Computed values

TaWS2Se2 in P3m1, +3% biaxial strain in the (0001) plane by DFT-LDA => density of states within about 0.2 eV of the Fermi level 0.465 states/eV per atom
Pt3In2S2 in R-3m, cell parameters taken from Rh3In2S2 by HSE => density of states within about 0.2 eV of the Fermi level 0.346 states/eV per atom
VMoS4 in Amm2, cell parameters taken from WMoS4 by optB88-vdW => density of states within about 0.2 eV of the Fermi level 0.544 states/eV per atom
Zr2MoC2N in P-3m1 by vdW-DF-cx => density of states within about 0.2 eV of the Fermi level 0.349 states/eV per atom